Calculations on the point defect Mn_i in wurtzite aluminum nitride in #186 (direction-averaged, q = +1, n_def = 1e20 cm⁻³, carrier-phonon scattering not included) with r2SCAN + T-matrix and Boltzmann transport (remark: this method missed its lab check on dopants that give free carriers; the defect's scattering is probably a little low) yield a lattice thermal conductivity κ_L at 200 K of 275 W m-1 K-1, a lattice thermal conductivity κ_L at 400 K of 139 W m-1 K-1 and a lattice thermal conductivity κ_L at 600 K of 95.6 W m-1 K-1.
With HSE06 on r2SCAN+rVV10 geometries, we obtain for antipolar Pbca Hf0.5Zr0.5O2 with a cation-site Sn fraction of 6.25% and an uncompensated O-site vacancy fraction of 3.12% (σ = 0, single SQS configuration, Hf15Zr15Sn2O62) (remark: not checked against measurements) an energy difference from the polar Pca2_1 phase, E − E(Pca2_1) of -3.6 meV per formula unit.